Calculated properties

compound & space group & method & single-crystal elastic constant C44 [GPa] & VRH Poisson's ratio & polycrystalline longitudinal elastic wave velocity v_l [km/s] & v_t (polycrystal) [km/s] & elastic Debye temperature θ_D [K] \\
\hline
Zr2MnIr2RhAl2 & P-4m2 & MACE-MPA-0 (machine-learned potential) & 95.91 & 0.373 & 4.788 & 2.156 & 288.5 \\